{"formula": "triclinic C₁₆H₁₅F₆N₂P", "sg": "P-1", "xc": "r2SCAN+rVV10", "shortest C–H bond length [angstrom]": 1.07, "shortest C–N bond length [angstrom]": 1.33, "shortest C–C distance [angstrom]": 1.36, "shortest P–F bond length [angstrom]": 1.61}
{"formula": "monoclinic IrScCa₂O₆", "sg": "C2/m", "xc": "DFT-HSE06", "computed VBM–CBM gap [eV]": 0.65}